We ran PBEsol on HfNb2TaN4 [#156] and found that its bulk modulus B0 is 329 GPa.